First-principles data

[at 532 nm, r²SCAN carried to HSE06's gap by Miller's rule] Br2 O6 Zn1 [P3, no. 143], wavelength: 532: maximum phase-matched d_eff at 532 nm = 3.14 pm/V, d_eff²/n³ for phase-matched SHG at 532 nm = 1.47 pm²/V², orientationally averaged second-order non-linear coefficient d for a 532 nm pump = 4.31 pm/V, largest second-harmonic d coefficient for all-parallel polarisations at a fundamental wavelength of 532 nm = 5.46 pm/V